Relaxed structures from a DFT study of interstitial B at the 1/2⟨110⟩ 60° dislocation in Au (Fm-3m)

They can include metastable forms and reference structures, such as a clean host or a free molecule. Learned potentials proposed many of the starting structures, and made any amorphous part.

The defect in the dipole's cell (Au630B), relaxed in PBEsol with the first 423 atoms held:
631
Lattice="43.9403 0 -0.7218 1.2405 28.2963 0.7132 0 0 8.6613" pbc="T T T"
Au 25.762 1.048 -0.359
Au 20.598 1.246 -0.286
Au 27.482 3.318 -0.309
Au 22.343 3.484 -0.265
Au 42.462 10.467 -0.264
Au 29.203 5.614 -0.243
Au 34.266 5.583 -0.192
Au 24.117 5.735 -0.234
Au 30.933 7.942 -0.177
Au 25.957 8.037 -0.189
Au 40.888 8.031 -0.162
Au 39.33 5.637 -0.109
Au 35.922 7.942 -0.146
Au 32.637 10.303 -0.128
Au 27.719 10.375 -0.126
Au 29.42 12.727 -0.066
Au 42.842 3.41 -0.025
Au 24.541 12.894 -0.036
Au 26.217 15.231 0.034
Au 21.354 15.452 0.074
Au 23.052 17.79 0.144
Au 24.841 20.127 0.2
Au 19.93 20.302 0.224
Au 26.924 22.434 0.218
Au 3.418 10.666 0.269
Au 21.758 22.606 0.272
Au 23.527 24.86 0.304
Au 25.272 27.098 0.326
Au 1.867 8.208 0.388
Au 20.11 27.293 0.397
Au 0.494 5.775 0.713
Au 2.457 1.239 0.805
Au 4.097 3.591 0.917
Au 28.332 0.979 1.065
Au 23.183 1.144 1.118
Au 7.662 1.351 1.085
Au 30.035 3.273 1.136
Au 18.012 1.334 1.193
Au 12.848 1.4 1.218
Au 24.919 3.391 1.15
Au 19.751 3.582 1.217
Au 31.735 5.588 1.218
Au 26.666 5.664 1.198
Au 21.545 5.822 1.233
Au 5.761 5.899 1.224
Au 43.357 8.107 1.224
Au 9.334 3.659 1.262
Au 14.542 3.7 1.284
Au 36.798 5.597 1.295
Au 16.305 5.97 1.303
Au 33.429 7.931 1.283
Au 28.44 7.978 1.257
Au 38.409 7.977 1.301
Au 23.492 8.119 1.263
Au 18.646 8.322 1.307
Au 30.175 10.324 1.317
Au 25.274 10.454 1.323
Au 41.872 5.698 1.374
Au 11.007 5.981 1.366
Au 9.122 8.33 1.445
Au 13.89 8.419 1.369
Au 20.42 10.669 1.357
Au 15.572 10.831 1.417
Au 26.977 12.796 1.392
Au 22.11 13.006 1.426
Au 10.721 10.801 1.496
Au 12.356 13.234 1.533
Au 17.24 13.196 1.471
Au 28.654 15.142 1.455
Au 23.786 15.341 1.499
Au 18.917 15.545 1.533
Au 5.866 10.718 1.619
Au 7.485 13.149 1.627
Au 9.132 15.587 1.625
Au 14.023 15.634 1.564
Au 25.477 17.678 1.568
Au 20.619 17.889 1.6
Au 10.79 18.008 1.618
Au 15.715 18.008 1.606
Au 7.477 20.34 1.625
Au 12.456 20.394 1.639
Au 9.081 22.722 1.625
Au 5.604 24.982 1.56
Au 7.237 27.334 1.633
Au 4.296 8.295 1.67
Au 5.88 17.917 1.686
Au 22.399 20.224 1.661
Au 17.445 20.357 1.665
Au 24.326 22.521 1.693
Au 14.144 22.739 1.703
Au 19.211 22.674 1.725
Au 26.117 24.762 1.71
Au 10.732 25.063 1.705
Au 27.858 27.006 1.732
Au 0.971 10.565 1.813
Au 2.598 13.026 1.765
Au 20.953 24.951 1.775
Au 15.841 25.058 1.786
Au 22.688 27.201 1.808
Au 12.407 27.382 1.825
Au 17.54 27.356 1.858
Au 1.488 3.501 2.22
Au 3.093 5.848 2.314
Au 5.052 1.319 2.366
Au 25.762 1.048 2.528
Au 20.598 1.246 2.601
Au 10.262 1.38 2.627
Au 27.482 3.318 2.578
Au 22.343 3.484 2.622
Au 6.723 3.623 2.591
Au 29.203 5.614 2.644
Au 42.462 10.467 2.623
Au 15.429 1.388 2.66
Au 11.938 3.695 2.737
Au 17.148 3.66 2.698
Au 34.266 5.583 2.695
Au 24.117 5.735 2.653
Au 18.942 5.908 2.709
Au 30.933 7.942 2.711
Au 35.922 7.942 2.741
Au 25.957 8.037 2.698
Au 40.888 8.031 2.725
Au 21.054 8.219 2.725
Au 39.33 5.637 2.779
Au 8.383 5.939 2.796
Au 13.651 5.997 2.784
Au 11.514 8.386 2.846
Au 16.263 8.397 2.781
Au 32.637 10.303 2.759
Au 27.719 10.375 2.761
Au 22.843 10.556 2.78
Au 17.998 10.77 2.828
Au 29.42 12.727 2.821
Au 42.842 3.41 2.863
Au 13.146 10.839 2.897
Au 24.541 12.894 2.851
Au 19.678 13.114 2.891
Au 14.798 13.238 2.943
Au 26.217 15.231 2.922
Au 6.713 8.3 2.967
Au 8.297 10.752 2.992
Au 9.92 13.196 3.019
Au 21.354 15.452 2.961
Au 11.576 15.624 3.033
Au 16.472 15.608 2.99
Au 23.052 17.79 3.031
Au 18.173 17.963 3.049
Au 6.548 22.679 3.028
Au 4.653 27.264 2.984
Au 5.044 13.1 3.134
Au 6.69 15.538 3.118
Au 8.333 17.971 3.086
Au 13.252 18.023 3.052
Au 24.841 20.127 3.087
Au 19.93 20.302 3.111
Au 9.963 20.378 3.069
Au 14.952 20.387 3.098
Au 26.924 22.434 3.105
Au 11.613 22.74 3.112
Au 8.168 25.039 3.072
Au 3.418 10.666 3.156
Au 21.758 22.606 3.159
Au 16.676 22.719 3.165
Au 23.527 24.86 3.191
Au 18.393 25.019 3.232
Au 13.289 25.069 3.204
Au 25.272 27.098 3.213
Au 9.827 27.364 3.191
Au 1.867 8.208 3.275
Au 20.11 27.293 3.284
Au 14.975 27.384 3.3
Au 0.494 5.775 3.6
Au 2.457 1.239 3.692
Au 4.097 3.591 3.804
Au 28.332 0.979 3.952
Au 23.183 1.144 4.005
Au 7.662 1.351 3.972
Au 30.035 3.273 4.023
Au 24.919 3.391 4.037
Au 18.012 1.334 4.08
Au 12.848 1.4 4.105
Au 19.751 3.582 4.104
Au 9.334 3.659 4.149
Au 31.735 5.588 4.105
Au 26.666 5.664 4.085
Au 21.545 5.822 4.12
Au 5.761 5.899 4.111
Au 28.44 7.978 4.144
Au 43.357 8.107 4.111
Au 14.542 3.7 4.171
Au 36.798 5.597 4.182
Au 16.305 5.97 4.191
Au 33.429 7.931 4.17
Au 38.409 7.977 4.188
Au 23.492 8.119 4.15
Au 18.646 8.322 4.194
Au 30.175 10.324 4.204
Au 25.274 10.454 4.21
Au 20.42 10.669 4.245
Au 41.872 5.698 4.261
Au 11.007 5.981 4.253
Au 9.122 8.33 4.332
Au 13.89 8.419 4.257
Au 15.572 10.831 4.304
Au 26.977 12.796 4.279
Au 22.11 13.006 4.313
Au 28.654 15.142 4.342
Au 10.721 10.801 4.383
Au 12.356 13.234 4.42
Au 17.24 13.196 4.358
Au 23.786 15.341 4.386
Au 18.917 15.545 4.42
Au 5.604 24.982 4.447
Au 5.866 10.718 4.506
Au 7.485 13.149 4.514
Au 9.132 15.587 4.512
Au 14.023 15.634 4.451
Au 25.477 17.678 4.455
Au 20.619 17.889 4.487
Au 10.79 18.008 4.505
Au 15.715 18.008 4.493
Au 22.399 20.224 4.548
Au 7.477 20.34 4.512
Au 12.456 20.394 4.526
Au 9.081 22.722 4.512
Au 7.237 27.334 4.52
Au 4.296 8.295 4.557
Au 5.88 17.917 4.573
Au 17.445 20.357 4.552
Au 24.326 22.521 4.58
Au 14.144 22.739 4.59
Au 19.211 22.674 4.612
Au 26.117 24.762 4.597
Au 10.732 25.063 4.592
Au 27.858 27.006 4.62
Au 0.971 10.565 4.7
Au 2.598 13.026 4.652
Au 20.953 24.951 4.662
Au 15.841 25.058 4.673
Au 22.688 27.201 4.695
Au 12.407 27.382 4.712
Au 17.54 27.356 4.746
Au 1.488 3.501 5.107
Au 3.093 5.848 5.201
Au 5.052 1.319 5.253
Au 25.762 1.048 5.415
Au 20.598 1.246 5.488
Au 10.262 1.38 5.514
Au 15.429 1.388 5.547
Au 27.482 3.318 5.465
Au 22.343 3.484 5.51
Au 6.723 3.623 5.478
Au 29.203 5.614 5.531
Au 24.117 5.735 5.54
Au 42.462 10.467 5.51
Au 11.938 3.695 5.624
Au 17.148 3.66 5.586
Au 34.266 5.583 5.582
Au 18.942 5.908 5.596
Au 30.933 7.942 5.598
Au 35.922 7.942 5.628
Au 25.957 8.037 5.586
Au 40.888 8.031 5.612
Au 21.054 8.219 5.612
Au 32.637 10.303 5.647
Au 27.719 10.375 5.648
Au 39.33 5.637 5.666
Au 8.383 5.94 5.683
Au 13.651 5.997 5.671
Au 11.514 8.386 5.733
Au 16.263 8.397 5.668
Au 22.843 10.556 5.667
Au 17.998 10.77 5.715
Au 29.42 12.727 5.709
Au 24.541 12.894 5.738
Au 42.842 3.41 5.75
Au 13.145 10.839 5.784
Au 19.678 13.114 5.778
Au 14.798 13.238 5.83
Au 26.217 15.231 5.809
Au 21.354 15.452 5.848
Au 6.713 8.3 5.855
Au 8.297 10.752 5.879
Au 9.92 13.196 5.906
Au 11.576 15.624 5.92
Au 16.472 15.608 5.877
Au 23.052 17.79 5.918
Au 13.252 18.023 5.939
Au 18.173 17.963 5.936
Au 6.548 22.679 5.916
Au 4.653 27.264 5.871
Au 3.418 10.666 6.043
Au 5.044 13.1 6.021
Au 6.69 15.538 6.005
Au 8.333 17.971 5.973
Au 24.841 20.127 5.974
Au 19.93 20.302 5.998
Au 9.963 20.378 5.956
Au 14.952 20.387 5.985
Au 26.924 22.434 5.992
Au 21.758 22.606 6.046
Au 11.613 22.74 5.999
Au 8.168 25.039 5.959
Au 16.676 22.719 6.052
Au 23.527 24.86 6.078
Au 18.393 25.019 6.119
Au 13.289 25.069 6.091
Au 25.272 27.098 6.1
Au 9.827 27.364 6.078
Au 1.867 8.208 6.162
Au 20.11 27.293 6.171
Au 14.975 27.384 6.187
Au 0.494 5.775 6.487
Au 2.457 1.239 6.579
Au 4.097 3.591 6.692
Au 28.332 0.979 6.839
Au 23.183 1.144 6.893
Au 7.662 1.351 6.859
Au 30.035 3.273 6.91
Au 24.919 3.391 6.925
Au 18.012 1.334 6.968
Au 12.848 1.4 6.992
Au 19.751 3.582 6.991
Au 9.334 3.659 7.037
Au 31.735 5.588 6.992
Au 26.666 5.664 6.973
Au 21.545 5.822 7.007
Au 5.761 5.899 6.998
Au 28.44 7.978 7.031
Au 23.492 8.119 7.038
Au 43.357 8.107 6.999
Au 14.542 3.7 7.058
Au 36.798 5.597 7.069
Au 41.872 5.698 7.149
Au 11.007 5.981 7.14
Au 16.305 5.97 7.078
Au 33.429 7.931 7.057
Au 38.409 7.977 7.075
Au 18.646 8.322 7.081
Au 13.89 8.419 7.144
Au 30.175 10.324 7.091
Au 25.274 10.454 7.098
Au 20.42 10.669 7.131
Au 9.122 8.33 7.219
Au 15.572 10.831 7.191
Au 26.977 12.796 7.167
Au 22.11 13.006 7.2
Au 17.24 13.196 7.245
Au 28.654 15.142 7.23
Au 10.721 10.801 7.27
Au 12.356 13.234 7.307
Au 23.786 15.341 7.274
Au 18.917 15.545 7.307
Au 14.023 15.634 7.338
Au 25.477 17.678 7.343
Au 5.604 24.982 7.334
Au 4.296 8.295 7.444
Au 5.866 10.718 7.393
Au 7.485 13.149 7.402
Au 9.132 15.587 7.399
Au 20.619 17.889 7.374
Au 10.79 18.008 7.392
Au 15.715 18.008 7.38
Au 22.399 20.224 7.435
Au 7.477 20.34 7.399
Au 12.456 20.394 7.413
Au 17.445 20.357 7.439
Au 9.081 22.722 7.399
Au 7.237 27.334 7.407
Au 2.598 13.026 7.539
Au 5.88 17.917 7.461
Au 24.326 22.521 7.468
Au 14.144 22.739 7.477
Au 19.211 22.674 7.499
Au 26.117 24.762 7.485
Au 20.953 24.951 7.549
Au 10.732 25.063 7.479
Au 27.858 27.006 7.507
Au 0.971 10.565 7.586
Au 15.841 25.058 7.56
Au 22.688 27.201 7.582
Au 12.407 27.382 7.599
Au 17.54 27.356 7.633
Au 1.488 3.502 7.994
Au 5.052 1.319 8.14
Au 3.093 5.848 8.088
Au 10.262 1.38 8.401
Au 15.429 1.388 8.434
Au 6.723 3.623 8.365
Au 11.938 3.695 8.511
Au 17.148 3.66 8.472
Au 18.942 5.908 8.483
Au 21.054 8.219 8.499
Au 8.383 5.939 8.569
Au 13.651 5.997 8.558
Au 11.514 8.386 8.62
Au 16.263 8.397 8.555
Au 22.843 10.556 8.554
Au 17.998 10.77 8.602
Au 6.713 8.3 8.741
Au 13.146 10.839 8.671
Au 19.678 13.114 8.665
Au 14.798 13.238 8.717
Au 8.297 10.752 8.766
Au 9.92 13.196 8.793
Au 11.576 15.624 8.807
Au 16.472 15.608 8.764
Au 13.252 18.023 8.826
Au 18.173 17.963 8.823
Au 9.963 20.378 8.843
Au 6.548 22.679 8.802
Au 8.168 25.039 8.846
Au 4.653 27.264 8.757
Au 5.044 13.1 8.908
Au 6.69 15.538 8.892
Au 8.333 17.971 8.86
Au 14.952 20.387 8.872
Au 11.613 22.74 8.886
Au 16.676 22.719 8.939
Au 18.393 25.019 9.006
Au 13.289 25.069 8.977
Au 9.827 27.364 8.965
Au 14.975 27.384 9.074
Au 30.897 0.954 -0.383
Au 32.589 3.265 -0.282
Au 44.095 12.92 -0.323
Au 36.056 0.944 -0.238
Au 37.555 10.34 -0.156
Au 39.202 12.758 -0.185
Au 40.853 15.187 -0.205
Au 42.478 17.638 -0.229
Au 41.213 1.054 -0.06
Au 37.709 3.277 -0.143
Au 34.314 12.695 -0.104
Au 35.969 15.109 -0.09
Au 37.594 17.512 -0.065
Au 31.093 15.089 -0.016
Au 32.741 17.48 0.029
Au 39.208 19.9 0.014
Au 27.897 17.571 0.098
Au 29.627 19.938 0.145
Au 34.36 19.927 0.082
Au 32.169 22.334 0.147
Au 37.394 22.416 0.139
Au 33.909 24.642 0.178
Au 28.714 24.682 0.23
Au 30.438 26.952 0.263
Au 35.605 26.952 0.287
Au 39.172 24.658 0.438
Au 40.818 26.994 0.588
Au 42.828 22.474 0.671
Au 44.411 24.829 0.713
Au 33.466 0.96 1.091
Au 35.153 3.255 1.231
Au 40.011 10.388 1.246
Au 41.649 12.827 1.196
Au 43.299 15.279 1.163
Au 38.633 0.977 1.308
Au 35.098 10.311 1.309
Au 36.757 12.722 1.306
Au 38.41 15.139 1.306
Au 40.042 17.552 1.317
Au 41.625 20.008 1.263
Au 40.268 3.334 1.361
Au 31.868 12.692 1.362
Au 33.535 15.087 1.395
Au 35.169 17.512 1.429
Au 43.803 1.145 1.45
Au 30.319 17.5 1.51
Au 36.751 19.976 1.486
Au 4.012 22.615 1.55
Au 2.074 27.183 1.472
Au 31.994 19.905 1.557
Au 27.246 20.021 1.618
Au 34.803 22.348 1.557
Au 29.541 22.365 1.625
Au 31.31 24.64 1.64
Au 36.505 24.675 1.644
Au 4.246 15.475 1.735
Au 2.538 20.204 1.705
Au 33.015 26.943 1.693
Au 0.985 17.747 1.835
Au 40.212 22.421 1.908
Au 38.214 26.943 1.893
Au 41.803 24.743 2.058
Au 43.417 27.087 2.124
Au 30.898 0.953 2.505
Au 44.045 20.105 2.54
Au 32.591 3.261 2.607
Au 44.095 12.922 2.565
Au 36.057 0.943 2.652
Au 37.709 3.277 2.744
Au 37.555 10.342 2.731
Au 39.203 12.762 2.702
Au 40.855 15.192 2.687
Au 42.49 17.633 2.658
Au 41.211 1.052 2.827
Au 34.314 12.696 2.783
Au 35.972 15.118 2.797
Au 37.598 17.552 2.819
Au 39.171 19.997 2.84
Au 31.094 15.09 2.871
Au 32.744 17.482 2.915
Au 1.459 22.545 2.939
Au 3.039 24.907 2.945
Au 27.895 17.57 2.985
Au 29.625 19.937 3.032
Au 34.364 19.932 2.963
Au 32.172 22.334 3.029
Au 37.476 22.386 2.962
Au 5.002 20.28 3.09
Au 33.893 24.649 3.06
Au 28.713 24.682 3.117
Au 3.431 17.842 3.194
Au 30.438 26.952 3.15
Au 35.591 26.971 3.166
Au 1.801 15.388 3.252
Au 39.149 24.67 3.321
Au 40.813 26.992 3.479
Au 42.827 22.468 3.556
Au 44.399 24.824 3.599
Au 33.468 0.953 3.986
Au 35.152 3.255 4.117
Au 40.011 10.389 4.133
Au 41.65 12.826 4.083
Au 43.3 15.28 4.054
Au 41.61 20.014 4.118
Au 38.632 0.975 4.196
Au 40.268 3.333 4.247
Au 35.098 10.311 4.196
Au 31.868 12.692 4.249
Au 36.757 12.725 4.192
Au 38.41 15.15 4.187
Au 40.034 17.579 4.191
Au 43.803 1.145 4.336
Au 33.535 15.088 4.281
Au 35.169 17.514 4.315
Au 36.752 19.977 4.35
Au 30.318 17.5 4.395
Au 31.994 19.905 4.441
Au 34.785 22.349 4.429
Au 4.015 22.615 4.434
Au 2.069 27.18 4.358
Au 27.246 20.021 4.506
Au 29.54 22.365 4.511
Au 31.308 24.64 4.528
Au 36.477 24.695 4.497
Au 4.247 15.474 4.623
Au 2.545 20.201 4.595
Au 33.013 26.942 4.586
Au 0.988 17.746 4.726
Au 40.192 22.427 4.751
Au 38.211 26.938 4.785
Au 41.805 24.736 4.946
Au 43.416 27.086 5.011
Au 30.898 0.953 5.394
Au 44.035 20.103 5.42
Au 36.056 0.942 5.538
Au 32.59 3.261 5.494
Au 44.096 12.921 5.452
Au 42.479 17.639 5.541
Au 37.708 3.277 5.631
Au 37.555 10.341 5.617
Au 39.203 12.762 5.586
Au 40.853 15.193 5.567
Au 41.211 1.053 5.714
Au 34.313 12.695 5.67
Au 35.969 15.111 5.683
Au 37.593 17.53 5.703
Au 39.197 19.96 5.673
Au 31.093 15.089 5.757
Au 32.741 17.48 5.801
Au 34.361 19.927 5.847
Au 37.383 22.442 5.776
Au 1.471 22.541 5.823
Au 3.042 24.908 5.83
Au 27.896 17.571 5.872
Au 29.628 19.938 5.919
Au 32.161 22.332 5.916
Au 33.902 24.643 5.948
Au 5.004 20.28 5.979
Au 28.714 24.682 6.004
Au 30.438 26.952 6.038
Au 1.802 15.388 6.141
Au 3.431 17.841 6.083
Au 35.6 26.955 6.063
Au 39.17 24.662 6.211
Au 42.859 22.469 6.435
Au 40.819 26.992 6.366
Au 44.418 24.832 6.483
Au 33.468 0.951 6.872
Au 43.298 15.281 6.939
Au 35.151 3.255 7.004
Au 40.011 10.39 7.02
Au 41.649 12.826 6.969
Au 41.614 19.994 7.009
Au 38.633 0.978 7.082
Au 40.268 3.335 7.134
Au 35.098 10.31 7.083
Au 31.868 12.693 7.136
Au 36.757 12.719 7.079
Au 38.408 15.132 7.074
Au 40.033 17.549 7.073
Au 43.808 1.15 7.224
Au 33.534 15.087 7.169
Au 35.165 17.511 7.203
B 38.481 21.34 7.235
Au 2.076 27.184 7.244
Au 30.319 17.5 7.283
Au 31.995 19.905 7.33
Au 36.733 19.938 7.253
Au 34.762 22.349 7.326
Au 4.014 22.614 7.323
Au 27.247 20.021 7.393
Au 29.539 22.365 7.4
Au 31.313 24.639 7.415
Au 36.503 24.674 7.407
Au 4.247 15.474 7.51
Au 2.537 20.202 7.481
Au 33.018 26.938 7.471
Au 0.981 17.748 7.613
Au 40.288 22.429 7.683
Au 38.22 26.938 7.67
Au 41.837 24.753 7.831
Au 43.429 27.098 7.898
Au 44.03 20.11 8.311
Au 1.466 22.542 8.716
Au 3.042 24.908 8.719
Au 5.002 20.281 8.865
Au 1.801 15.388 9.026
Au 3.43 17.843 8.968
